Simulation summary

ScRbO2 (space group P6_3/mmc, #194), at 4.5 GPa by DFT-PBEsol → calculated energy gap 3.4 eV
BiMnLaO6 (space group P312, #149) by PBEsol+SOC (remark: not the ground state) → net magnetic moment μ 0.3 Bohr magnetons per atom